| compound | case | functional | remark | result |
|---|---|---|---|---|
| gaseous Fe(C4H6) | name: (butadiene)iron | ωB97X-D3(BJ) | - | Hirshfeld charge on the Fe atom 0.30 e; Hirshfeld charge on the butadiene ligand -0.30 e; Hirshfeld spin population on the Fe atom 3.74; Hirshfeld spin population on the butadiene ligand 0.26 |
| one Ca atom on free-standing monolayer 1H-MoS2 with a vacancy of one Mo and all its six S neighbours | - | r²SCAN+rVV10 | not checked against measurements; the empty opening is metastable; leaving the opening costs more | barrier to pass through the sheet from where it lands 0.81 eV |